Li2TaNbO6 [R-3, rhombohedral], uniaxial [1-100] strain of +1.6% | MACE-MPA-0 (machine-learned potential) | E_strained − E_unstrained: 1.900 meV per atom | applied uniaxial stress (σ > 0 for tension): 3.433 GPa